Compound & Symmetry & Case & Method & Remark & γ_surf [J m⁻²] & expt. \\
\hline
Hf3Zr3O10Se2 & Pc & (100) surface & r2SCAN+rVV10 & - & 0.3 & - \\
Cr₂(TeO₃)₃ (10-12) & P6₃/m & - & r²SCAN & - & 0.7 & - \\
AlNbN₂ (aluminum niobium nitride) & P6₃/mmc & (10-10) surface & r²SCAN & - & 2.5 & - \\
GdO (gadolinium oxide) & P3m1 & (0001) surface & r²SCAN & - & 0.4 & - \\
CsGaTe2 & C2/c & (110) surface & r²SCAN & - & 0.1 & - \\
Ta3WNi2 & Fmm2 & (021) surface, no spin & r²SCAN & - & 3.2 & - \\
Be₄Zn₂As₂Te₃ (101) & I-4m2 & - & r²SCAN & - & 0.5 & - \\
B20 RhSi & P213 & (201) surface & r²SCAN & - & 1.7 & - \\
Sc₂Se₃ (scandium selenide) & Fddd & (102) surface & r²SCAN & - & 0.6 & - \\
Cu3Mn2Ta2O12 & Pn-3 & (210) surface & r2SCAN+U & perhaps lowered by a distortion & 1.6 & - \\
HgMoO₄ (mercury molybdenum oxide) & C2/c & (111) surface & r²SCAN & - & 0.3 & - \\
Na₃Ba₄AgTe₃SeF₄ (10-1) & Cm & - & r2SCAN+rVV10 & - & 0.5 & - \\
Zr2Ge & I4/mcm & (332) surface & r²SCAN & - & 2.0 & - \\
Cu₃Hg₄Ga intermetallic & P4/mmm & (001) surface & r²SCAN & perhaps lowered by a distortion & 0.4 & - \\
rynersonite (CaTa₂O₆) & - & (001) surface & r²SCAN & - & 1.1 & - \\
CrSn₆Ge₆Te₁₃ (01-1) & P1 & - & GGA-PBEsol & - & 0.3 & - \\
Rb3AuSe2 & R-3c & (11-20) surface & r2SCAN+rVV10 & - & 0.3 & - \\
ordered K₁.₇₅Na₀.₂₅Sn₂O₃ (10-11) & R32 & - & r²SCAN & - & 0.5 & - \\
TlAgMg₂₄Cd₆O₃₂ (010) & Cm & - & r²SCAN & - & 1.4 & - \\
La₂Te₃O₁₂ (010) & C2/c & - & r²SCAN & - & 0.6 & - \\
BaMn₂Bi₂ intermetallic & I4/mmm & (103) surface & r2SCAN+rVV10 & - & 0.6 & - \\
LaAl₃C₃ (lanthanum aluminum carbide) & P6₃/mmc & (0001) surface & r2SCAN+rVV10 & - & 1.7 & - \\
Li2Ni2Ga2Si & R-3m & (10-14) surface, no spin & GGA-PBEsol & - & 1.0 & - \\
Sc₆O₅F₈ (010) & Cm & - & r2SCAN+rVV10 & - & 0.7 & - \\
AgNi4O8 & I4/m & (130) surface & r²SCAN & - & 1.0 & - \\
LaNbO₄ (lanthanum niobium oxide) & C2/c & (14-1) surface & r2SCAN+rVV10 & - & 1.1 & - \\
MgSO4 & I41/amd & (312) surface & r²SCAN & - & 0.5 & - \\
rock-salt CaO & Fm-3m & (100) surface & r²SCAN & - & 0.8 & CaO (Fm-3m): mean surface energy 1.31 J/m² (296 K, total surface energy, heat of solution) \\
Ga2Te2S & Cc & (100) surface & r2SCAN+rVV10 & may be polar & 0.5 & - \\
NbGa₂Al intermetallic & I4/mmm & (110) surface & r²SCAN & - & 1.6 & - \\
Cs₂MgHg₂S₄ (cesium magnesium mercury sulfide) & Ibam & (010) surface & r2SCAN+rVV10 & - & 0.3 & - \\
Li₃Al₅Te₈ (lithium aluminum telluride) & P1 & (10-2) surface & r2SCAN+rVV10 & perhaps lowered by a distortion & 0.5 & - \\